Calculated properties

* volume diffusion of As in fcc Ir: DFT (r2SCAN) (remark: this method missed its lab check) diffusion barrier of the As_IrV_Ir pair 1.95 eV